First-principles data

[r2SCAN] cubic TiCr2 [Fd-3m], hafnium dissolved at low concentration: enthalpy of solution of Hf = 0.15 eV, solution energy of Hf at the solubility limit = 0.20 eV, ΔV per Hf atom = 4.3 Å³
[r2SCAN] orthorhombic TiTa2C3 [Immm], hafnium dissolved at low concentration: enthalpy of solution of Hf = -2.17 eV, solution energy of Hf at the solubility limit = 0.15 eV, ΔV per Hf atom = 4.3 Å³
[r2SCAN] monoclinic Zr2TaC2 [C2/c], hafnium dissolved at low concentration: enthalpy of solution of Hf = -0.29 eV, solution energy of Hf at the solubility limit = 0.05 eV, ΔV per Hf atom = -1.0 Å³
[r2SCAN] cubic ordered W0.875Mo0.125 [Im-3m], hafnium dissolved at low concentration: enthalpy of solution of Hf = -0.24 eV, solution energy of Hf at the solubility limit = 0.26 eV, ΔV per Hf atom = 3.5 Å³
[r2SCAN] cubic Fe2CoSn [F-43m], hafnium dissolved at low concentration: enthalpy of solution of Hf = -0.79 eV, solution energy of Hf at the solubility limit = 0.00 eV, ΔV per Hf atom = 1.3 Å³
[r2SCAN] Zr3AlC [Cmcm], dilute Hf solute: enthalpy of solution of Hf = -0.02 eV, solution energy of Hf at the solubility limit = 0.08 eV, ΔV per Hf atom = -1.4 Å³